formula; symmetry; functional; minimum optical phonon frequency ω_min at the Γ point (imaginary modes negative) [1/cm]
Y2In2BN5; R-3m; GGA-PBEsol; -502.1